Within PBEsol ΔSCF on r2SCAN+rVV10 geometries, a C atom (in a molecule with no bond to the surface; bonded to 3 H and C; one of 3 alike) of intact adsorbed (2,4-dimethylpentadienyl)(ethylcyclopentadienyl)ruthenium on amorphous Al2O3 with 7.2 OH groups/nm² (adsorption density 0.90 nm⁻²) (remark: not checked against measurements; one small patch, and a learned potential made the glass; the surface is metastable, as it has a lower form) is found to have a core-level C 1s binding-energy shift (relative to C bonded to 3 H and C in gaseous Ru(EtCp)(dmpd), C-C 1.50 Å) of -0.54 eV.

Within PBEsol ΔSCF on r2SCAN+rVV10 geometries, a C atom (in C5H9O2; bonded to H and 2 C) of reacted acetylacetone (enol) (turned into C5H9O2 (with H from the slab, on Si)) on α-cristobalite SiO2(101) with 4.9 Si-H sites per nm² (adsorption density 0.61 nm⁻²) (remark: not checked against measurements; other products may be lower) is found to have a core-level C 1s binding-energy shift (relative to C bonded to H and 2 C in gaseous Hacac) of -1.00 eV.

A C atom (bonded to O and Co, and to N of the surface; one of 2 alike) of intact adsorbed dicobalt hexacarbonyl tert-butylacetylene on bare β-Si3N4(0001) (coverage 0.67 per nm²) was studied in HSE06 ΔSCF on r2SCAN+rVV10 geometries (remark: not checked against measurements; the surface is metastable, as it has a lower form; partly dissociated, with a bond stretched by over 18%; at best metastable, as a reacted form is lower; a bond of the surface opens; less sure, as electrons probably drifted into a level that the hole pulls down), where its core-level C 1s binding-energy shift (relative to C bonded to O and Co in gaseous CCTBA, a mean over 6 such atoms) equals -1.28 eV.

Within HSE06 ΔSCF, a C atom (bonded to 1 C at 1.56 Å and 3 Si at 1.90 to 1.95 Å; bonded to the added C; 1.1 Å into the 4H-SiC from the interface) at interstitial C (charge -1; spin moment 1 μB; 0.9 Å into the 4H-SiC from the interface) in a stack of SiO2 on 4H-SiC(1-100) (remark: atoms' shifts narrowly missed their lab check; one small model of the interface; the mean of any spin-split line; includes a wider rearrangement of the stack; atoms move off their sites) is found to have a core-level C 1s binding-energy shift (relative to the mean line inside the 4H-SiC without the defect) of 0.29 eV.

A C atom (in C9H17N2Zr; bonded to H, 2 C and Zr; one of 5 alike) of the adsorbed product of the step O-H* + ZrCp(NMe2)3 → O-Zr(C5H5)(NMe2)2* + HNMe2 on HfO2(-111) (monoclinic, hydroxylated, 2.3 terminal OH + 2.3 bridging OH + 2.3 H2O per nm²) (adsorption density 0.76 nm⁻²) was studied in PBEsol ΔSCF on r2SCAN+rVV10 geometries (remark: not checked against measurements; the product may have lower forms), where its core-level C 1s binding-energy shift (relative to C bonded to H, 2 C and Zr in gaseous ZrCp(NMe2)3) equals -0.53 eV.

A C atom (bonded to O and 2 C, and to Si of the surface) of intact adsorbed acetylacetone (enol) on (2×2) adatom and rest-atom reconstruction of bare Si(111) (adsorption density 0.65 nm⁻²) was studied in PBEsol ΔSCF on r2SCAN+rVV10 geometries (remark: not checked against measurements; the real surface's full reconstruction is left out; at best metastable, as a reacted form is lower), where its core-level C 1s binding-energy shift (relative to C bonded to O and 2 C in gaseous Hacac, 1.25, 1.43 and 1.50 Å from its heavy neighbours) equals -2.14 eV.

A C atom (bonded to H, 2 C and Mo, and to Ru of the surface; C-C 1.47 Å, C-Mo 2.41 Å, C-surface Ru 2.25 Å) of intact adsorbed Mo(C6H6)2 on bare Ru(0001) (coverage 0.99 per nm²) was studied in RPBE ΔSCF on r2SCAN+rVV10 geometries (remark: not checked against measurements; partly dissociated, with a bond stretched by over 18%; at best metastable, as a reacted form is lower), where its core-level C 1s binding-energy shift (relative to C bonded to H, 2 C and Mo in gaseous Mo(C6H6)2, after adding the adsorbate-free surface's work function) equals -0.67 eV.

A C atom (in C2H3O2; bonded to 3 H and C) of the adsorbed product of the step OH* + AcOH → OAc* + H2O on hydroxylated anatase TiO2(001) surface (4.7 terminal OH/nm²) (adsorption density 0.78 nm⁻²) was studied in HSE06 ΔSCF on r2SCAN+rVV10 geometries (remark: not checked against measurements; the real surface's full reconstruction is left out; the product may have lower forms), where its core-level C 1s binding-energy shift (relative to C bonded to 3 H and C in gaseous AcOH) equals -1.06 eV.